formula, space group, case, expt., method, remark, result
MnBiVO5, P-1, -, -, PBE+U, -, ΔEf -2.15 eV/atom
Pb5Se3Te2, C2/m, -1% biaxial strain in the (001) plane, -, GFN1-xTB (tight binding), -, "elastic strain energy 2.386 meV per atom; average in-plane normal stress (+ tensile, − compressive) -1.393 GPa"
CdS₂Zn, "P3m1, No. 156", -2.4% uniaxial strain along [1-100], -, PBEsol, -, mean transverse strain ε_trans 0.786 %
AsB₂O₈P, "I4̄, No. 82", -, -, PBEsol, -, electron effective mass m* 1.01 m₀
Cd₅S₄Te, "R3m, No. 160", -, "CdS0.8Te0.2 (alloy, wurtzite, P63mc): optical gap = 2.0 eV (film, direct allowed transition, optical transmission)", WC, -, computed electronic band gap 0.00 eV
GaAlP2, R3m, -2.25% biaxial strain in the (11-20) plane, -, PET-MAD-S 1.6 (machine-learned potential), -, cell volume per atom 19.7 Å³ per atom
O₄TaY, "P4̄m2, No. 115", -, -, WC, -, hole conductivity effective mass (directional harmonic mean) 1.323 m₀
CdMgO₄Zn₂, "Cm, No. 8", -1% biaxial strain in the (001) plane, -, PBE, -, "hole conductivity effective mass (directional harmonic mean) 0.584 m₀; elastic strain energy 1.486 meV per atom; average in-plane normal stress (+ tensile, − compressive) -1.471 GPa"
SnSc2Te4, R-3m, on the lattice of GeSc2Te4, -, rVV10, -, elastic modulus C33 72.51 GPa; elastic modulus C44 22.95 GPa; polycrystalline Poisson's ratio ν (Hill average) 0.290
Ga3As2Sb, I-4m2, -, -, PBEsol, -, lattice parameter a 4.119 angstrom; length of lattice vector c 17.39 angstrom; ρ 5.414 g/cm^3; average nearest-neighbour interatomic distance 2.499 angstrom
Ag₄CuNiSn₂, "Pm, No. 6", +0.8% biaxial strain in the (100) plane, -, PBE, -, cell volume per atom 17.7 Å³ per atom
HfSe₆TiZr, -, "sheet, -0.75% biaxial strain in its plane", -, HSE06, "doubtful: the step to a band edge, which was taken from another method's bands, may not hold here", computed Eg (direct) 1.297 eV